Calculated properties

| Compound | Symmetry | Theory | Result | experiment |
|---|---|---|---|---|
| orthorhombic P2Ti | #62 | DFT-r2SCAN | square root of the per-axis mean-square displacement (MSD) of Ti at 298 K 0.058 Å; square root of the per-axis mean-square displacement (MSD) of P at 298 K 0.066 Å | - |
| beta-BaMo2O9Te | - | DFT-HSE06 | optical permittivity ε_opt 4.09; optical refractive index 2.02; birefringence δ 0.120; reflectivity below the band gap 0.114; electronic polarizability α_e 22.3 Å³ per formula unit | size of the birefringence 0.97 (β, monoclinic, single crystal, at 499654 nm, size of n_z - n_y (dielectric axes), n_y larger, at 0.6 THz, terahertz time-domain spectroscopy) |